DFT results

| Formula | Case | Functional | Remark | Result |
|---|---|---|---|---|
| adsorption structure of NH3 on bare, non-hydroxylated α-MoO3(010) | molecular adsorption, coverage 0.77 nm⁻² | r2SCAN+rVV10 | - | surface deformation energy 0.05 eV; adsorbate preparation energy 0.00 eV; interaction energy between the distorted adsorbate and distorted surface -0.43 eV; nonlocal correlation contribution to the adsorption energy (dispersion) -0.13 eV; change in zero-point energy upon adsorption 0.07 eV; maximum harmonic frequency of the adsorbate 3582 cm^-1 |
| a free-standing (10-10) film of 6 cation layers cut from wurtzite (P63mc) ZnO | bare | r2SCAN+rVV10 | this method missed its lab check | percent change in the distance between cation planes 1 and 2 with respect to the bulk (counting inward from each surface and averaging the two) -3.4 %; percent change in the distance between cation planes 2 and 3 with respect to the bulk (counting inward from each surface and averaging the two) -0.5 %; percent change in the distance between cation planes 3 and 4 with respect to the bulk (counting inward from each surface and averaging the two) -0.2 % |